First-principles data

compound	symmetry	case	theory	remark	result
monoclinic Ga2O3	-	Al_Ga–Ca_Ga pair, charge 0, spin 1/2, on the Ga site with 6 O at a mean 2.00 Å and the Ga site with 6 O at a mean 2.00 Å, about C1 symmetry, nucleus: Ga with 4 O at 1.81 to 1.92 Å, 1.92 Å from the atom with the most spin	DFT-HSE06	-	⁶⁹Ga quadrupolar coupling constant CQ 39.7 MHz; η 0.26; integrated spin magnetization in the atom's Voronoi volume -0.005 electrons; s-projected spin magnetization within the atom's PAW sphere -0.004 electrons; l = 1 component of the spin population in the atom's PAW sphere -0.009 electrons; Nd↑ − Nd↓ in the atom's PAW sphere 0.005 electrons
α-GaN	-	Al_Ga–Mn_Ga pair, charge +1, spin 3/2, about C1 symmetry, nucleus: Ga with 4 N at 1.93 to 2.00 Å, 3.22 Å from the atom with the most spin	DFT-HSE06	-	⁶⁹Ga quadrupolar coupling constant CQ 15.4 MHz; η 0.25; integrated spin magnetization in the atom's Voronoi volume 0.011 electrons; s-projected spin magnetization within the atom's PAW sphere 0.005 electrons; l = 1 component of the spin population in the atom's PAW sphere 0.008 electrons
α-Al2O3	R-3c, #167	Ga_Al–La_Al pair, charge +2, spin 1, about C1 symmetry, nucleus: Ga with 5 O at 1.82 to 2.13 Å, part of the defect, 2.37 Å from the atom with the most spin	DD-PBE0 on HSE06 geometries	-	⁶⁹Ga quadrupolar coupling constant CQ 29.8 MHz; integrated spin magnetization in the atom's Voronoi volume -0.007 electrons
α-quartz SiO2	-	As_Si–Ga_Si pair, charge +1, spin 1/2, about C1 symmetry, nucleus: Ga with 4 O at 1.75 to 1.94 Å, part of the defect, 1.94 Å from the atom with the most spin	PBEsol on HSE06 geometries	HSE06, which gave the structure, may spread the hole too far; the sign means little, as η is near 1	⁶⁹Ga quadrupolar coupling constant CQ -41.6 MHz